Q: What does DFT (PBEsol) give for rhombohedral K$_{2}$ZnGeCl$_{6}$ (R3) (ε$_{biax}$ = +1.5% in the (10$\bar{1}$0) plane) (remark: without LO-TO splitting)?
A: The highest phonon wavenumber at q = 0 (without LO–TO splitting) is 346 cm⁻¹.

Task: estimate the r2SCAN meta-GGA result for SrZn2In (F-43m) (remark: without LO-TO splitting).
Answer: highest phonon wavenumber at q = 0 (without LO–TO splitting) 163 cm⁻¹

Task: estimate the MACE-MPA-0 (machine-learned potential) result for orthorhombic Ta-V-In compound TaVIn (Imma) (remark: without LO-TO splitting).
Answer: highest phonon wavenumber at q = 0 (without LO–TO splitting) 322 cm⁻¹

Task: estimate the SevenNet-l3i5 (machine-learned potential) result for Ru2PdAl3 (Cmmm) (remark: without LO-TO splitting).
Answer: highest phonon wavenumber at q = 0 (without LO–TO splitting) 332 cm⁻¹

Task: estimate the r2SCAN meta-GGA result for tetragonal NaCu$_{2}$PSe$_{4}$ (I$\bar{4}$2m) (remark: without LO-TO splitting).
Answer: highest phonon wavenumber at q = 0 (without LO–TO splitting) 384 cm⁻¹

Task: estimate the DFT (PBEsol) result for orthorhombic Zr$_{2}$TiGeO$_{8}$ (C222) (remark: without LO-TO splitting).
Answer: highest phonon wavenumber at q = 0 (without LO–TO splitting) 824 cm⁻¹

Q: What does HISS give for Z phase (TaCrN) (remark: without LO-TO splitting)?
A: The highest phonon wavenumber at q = 0 (without LO–TO splitting) is 636 cm⁻¹.

Task: estimate the r2SCAN meta-GGA result for cubic Nb-Rh-Cu compound NbRhCu$_{4}$ (F$\bar{4}$3m) (at p = 3 GPa) (remark: without LO-TO splitting).
Answer: highest phonon wavenumber at q = 0 (without LO–TO splitting) 398 cm⁻¹

Task: estimate the r2SCAN meta-GGA result for η-AuSn$_{4}$ (Ccce) (ε$_{biax}$ = -0.8% in the (010) plane) (remark: without LO-TO splitting).
Answer: highest phonon wavenumber at q = 0 (without LO–TO splitting) 139 cm⁻¹

Q: What does r2SCAN meta-GGA give for In4GaAl3Sb8 (I-4m2) (remark: without LO-TO splitting)?
A: The highest phonon wavenumber at q = 0 (without LO–TO splitting) is 307 cm⁻¹.

Q: What does DFT (PBEsol) give for cubic Hf-Ag-Zn compound HfAg$_{2}$Zn (Fm$\bar{3}$m) (remark: without LO-TO splitting)?
A: The highest phonon wavenumber at q = 0 (without LO–TO splitting) is 154 cm⁻¹.

Task: estimate the BEEF-vdW result for orthorhombic GaSBr (Pmn2$_{1}$) (remark: without LO-TO splitting).
Answer: highest phonon wavenumber at q = 0 (without LO–TO splitting) 338 cm⁻¹